Calculated properties

r²SCAN run on BaCu2CoSe4 (space group Ama2, #40) finished: elastic constant (C44) = 14.8 GPa, elastic constant (C55) = 11.4 GPa, elastic constant (C66) = 14.5 GPa
r²SCAN run on YCu2Zn5 (space group Immm, #71) finished: elastic constant (C11) = 104 GPa, elastic constant (C12) = 82.8 GPa, elastic constant (C13) = 80.7 GPa, elastic constant (C22) = 149 GPa, elastic constant (C23) = 70.3 GPa, elastic constant (C33) = 139 GPa
r2SCAN+rVV10 run on Sr2CaGaO (space group P4/mmm, #123) finished: elastic constant (C11) = 81.1 GPa, elastic constant (C12) = 20.8 GPa, elastic constant (C13) = 32.5 GPa, elastic constant (C33) = 104 GPa, elastic constant (C44) = 39.4 GPa, elastic constant (C66) = 31.8 GPa
r²SCAN run on Cu2InTeS2 (space group Cc) finished: elastic constant (C46) = -5.5 GPa